At the DFT (r2SCAN) level, Gd3InO6 (R-3) (remark: without scattering by spins) shows a r2SCAN phonon thermal conductivity in the a direction at room temperature from Boltzmann transport theory of 11.12 W/(m·K), a κph(300 K) parallel to b from the Peierls–Boltzmann equation at the r²SCAN level of 11.12 W/(m·K), a lattice thermal conductivity κL in the c direction at room temperature from the phonon BTE with the r2SCAN functional of 9.69 W/(m·K), a direction-averaged phonon thermal conductivity of the isotopically pure crystal at room temperature from the Boltzmann transport equation with r2SCAN of 10.71 W/(m·K) and a max. principal κL (300 K, BTE, r2SCAN) of 11.12 W/(m·K). At the DFT (r2SCAN) level, O4RuZn (P2/c, #13) (remark: without scattering by spins) shows a r2SCAN phonon thermal conductivity in the a direction at room temperature from Boltzmann transport theory of 4.30 W/(m·K), a κph(300 K) parallel to b from the Peierls–Boltzmann equation at the r²SCAN level of 3.49 W/(m·K), a lattice thermal conductivity κL in the c direction at room temperature from the phonon BTE with the r2SCAN functional of 7.51 W/(m·K), a direction-averaged phonon thermal conductivity of the isotopically pure crystal at room temperature from the Boltzmann transport equation with r2SCAN of 5.16 W/(m·K) and a max. principal κL (300 K, BTE, r2SCAN) of 7.53 W/(m·K). According to DFT (r2SCAN), AlCuHg2S4 (I-4, #82) has a r2SCAN phonon thermal conductivity in the a direction at room temperature from Boltzmann transport theory of 0.87 W/(m·K), a κph(300 K) parallel to b from the Peierls–Boltzmann equation at the r²SCAN level of 0.87 W/(m·K), a lattice thermal conductivity κL in the c direction at room temperature from the phonon BTE with the r2SCAN functional of 0.90 W/(m·K), a Λ50 at room temperature (phonon BTE, r2SCAN) of 39.3 nm, a direction-averaged phonon thermal conductivity of the isotopically pure crystal at room temperature from the Boltzmann transport equation with r2SCAN of 0.88 W/(m·K) and a four-phonon scattering rate of heat-carrying phonons normalized to their total rate at room temperature (Boltzmann equation, r2SCAN functional) of 38.3 %. According to DFT (r2SCAN), O9Ta3Y (P21/m, #11) has a r2SCAN phonon thermal conductivity in the a direction at room temperature from Boltzmann transport theory of 4.58 W/(m·K), a κph(300 K) parallel to b from the Peierls–Boltzmann equation at the r²SCAN level of 8.20 W/(m·K), a lattice thermal conductivity κL in the c direction at room temperature from the phonon BTE with the r2SCAN functional of 4.84 W/(m·K), a Λ50 at room temperature (phonon BTE, r2SCAN) of 20.8 nm, a direction-averaged phonon thermal conductivity of the isotopically pure crystal at room temperature from the Boltzmann transport equation with r2SCAN of 5.87 W/(m·K) and a four-phonon scattering rate of heat-carrying phonons normalized to their total rate at room temperature (Boltzmann equation, r2SCAN functional) of 6.1 %. At the DFT (r2SCAN) level, O4RuSr (I41/a, #88) (remark: without scattering by spins) shows a r2SCAN phonon thermal conductivity in the a direction at room temperature from Boltzmann transport theory of 1.89 W/(m·K), a κph(300 K) parallel to b from the Peierls–Boltzmann equation at the r²SCAN level of 1.89 W/(m·K), a lattice thermal conductivity κL in the c direction at room temperature from the phonon BTE with the r2SCAN functional of 1.64 W/(m·K), a direction-averaged phonon thermal conductivity of the isotopically pure crystal at room temperature from the Boltzmann transport equation with r2SCAN of 1.81 W/(m·K) and a max. principal κL (300 K, BTE, r2SCAN) of 1.89 W/(m·K). At the r²SCAN+rVV10 level, diphosphorus triselenide (P21/c, #14) shows a r2SCAN phonon thermal conductivity in the a direction at room temperature from Boltzmann transport theory of 2.44 W/(m·K), a κph(300 K) parallel to b from the Peierls–Boltzmann equation at the r²SCAN level of 0.79 W/(m·K), a lattice thermal conductivity κL in the c direction at room temperature from the phonon BTE with the r2SCAN functional of 5.45 W/(m·K), a Λ50 at room temperature (phonon BTE, r2SCAN) of 20.1 nm, a direction-averaged phonon thermal conductivity of the isotopically pure crystal at room temperature from the Boltzmann transport equation with r2SCAN of 3.00 W/(m·K) and a four-phonon scattering rate of heat-carrying phonons normalized to their total rate at room temperature (Boltzmann equation, r2SCAN functional) of 9.4 %. According to DFT (r2SCAN), Na2ZrS3 (C2/m) has a r2SCAN phonon thermal conductivity in the a direction at room temperature from Boltzmann transport theory of 2.66 W/(m·K), a κph(300 K) parallel to b from the Peierls–Boltzmann equation at the r²SCAN level of 2.26 W/(m·K), a lattice thermal conductivity κL in the c direction at room temperature from the phonon BTE with the r2SCAN functional of 1.75 W/(m·K), a Λ50 at room temperature (phonon BTE, r2SCAN) of 18.6 nm, a direction-averaged phonon thermal conductivity of the isotopically pure crystal at room temperature from the Boltzmann transport equation with r2SCAN of 2.19 W/(m·K) and a four-phonon scattering rate of heat-carrying phonons normalized to their total rate at room temperature (Boltzmann equation, r2SCAN functional) of 11.0 %. At the DFT (r2SCAN) level, Cu2CdSiSeS3 (Cm) shows a r2SCAN phonon thermal conductivity in the a direction at room temperature from Boltzmann transport theory of 4.50 W/(m·K), a κph(300 K) parallel to b from the Peierls–Boltzmann equation at the r²SCAN level of 4.33 W/(m·K), a lattice thermal conductivity κL in the c direction at room temperature from the phonon BTE with the r2SCAN functional of 3.65 W/(m·K), a Λ50 at room temperature (phonon BTE, r2SCAN) of 147.3 nm, a direction-averaged phonon thermal conductivity of the isotopically pure crystal at room temperature from the Boltzmann transport equation with r2SCAN of 3.98 W/(m·K) and a four-phonon scattering rate of heat-carrying phonons normalized to their total rate at room temperature (Boltzmann equation, r2SCAN functional) of 14.8 %. According to DFT (r2SCAN), Ca2OSc2Sn2 (I4/mmm, #139) (remark: without scattering by electrons; metallic, and in good metals electrons carry most of the heat; the lattice part leaves out scattering by electrons, so may be too high) has a r2SCAN phonon thermal conductivity in the a direction at room temperature from Boltzmann transport theory of 7.12 W/(m·K), a κph(300 K) parallel to b from the Peierls–Boltzmann equation at the r²SCAN level of 7.12 W/(m·K), a lattice thermal conductivity κL in the c direction at room temperature from the phonon BTE with the r2SCAN functional of 1.99 W/(m·K), a direction-averaged phonon thermal conductivity of the isotopically pure crystal at room temperature from the Boltzmann transport equation with r2SCAN of 5.52 W/(m·K) and a max. principal κL (300 K, BTE, r2SCAN) of 7.12 W/(m·K). According to r²SCAN+rVV10, In5PbSb3Te (P1) (remark: without scattering by electrons; metallic, and in good metals electrons carry most of the heat; the lattice part leaves out scattering by electrons, so may be too high) has a r2SCAN phonon thermal conductivity in the a direction at room temperature from Boltzmann transport theory of 3.01 W/(m·K), a κph(300 K) parallel to b from the Peierls–Boltzmann equation at the r²SCAN level of 2.95 W/(m·K), a lattice thermal conductivity κL in the c direction at room temperature from the phonon BTE with the r2SCAN functional of 3.03 W/(m·K), a direction-averaged phonon thermal conductivity of the isotopically pure crystal at room temperature from the Boltzmann transport equation with r2SCAN of 3.02 W/(m·K) and a max. principal κL (300 K, BTE, r2SCAN) of 3.10 W/(m·K). According to DFT (r2SCAN), dibarium silicide (Pnma, #62) has a r2SCAN phonon thermal conductivity in the a direction at room temperature from Boltzmann transport theory of 1.02 W/(m·K), a κph(300 K) parallel to b from the Peierls–Boltzmann equation at the r²SCAN level of 1.09 W/(m·K), a lattice thermal conductivity κL in the c direction at room temperature from the phonon BTE with the r2SCAN functional of 1.05 W/(m·K), a Λ50 at room temperature (phonon BTE, r2SCAN) of 12.3 nm, a direction-averaged phonon thermal conductivity of the isotopically pure crystal at room temperature from the Boltzmann transport equation with r2SCAN of 1.06 W/(m·K) and a four-phonon scattering rate of heat-carrying phonons normalized to their total rate at room temperature (Boltzmann equation, r2SCAN functional) of 10.4 %. According to DFT (r2SCAN), CuHf3N (Cmcm, #63) (remark: without scattering by electrons; metallic, and in good metals electrons carry most of the heat; the lattice part leaves out scattering by electrons, so may be too high) has a r2SCAN phonon thermal conductivity in the a direction at room temperature from Boltzmann transport theory of 10.94 W/(m·K), a κph(300 K) parallel to b from the Peierls–Boltzmann equation at the r²SCAN level of 6.28 W/(m·K), a lattice thermal conductivity κL in the c direction at room temperature from the phonon BTE with the r2SCAN functional of 11.44 W/(m·K), a direction-averaged phonon thermal conductivity of the isotopically pure crystal at room temperature from the Boltzmann transport equation with r2SCAN of 9.75 W/(m·K) and a max. principal κL (300 K, BTE, r2SCAN) of 11.44 W/(m·K).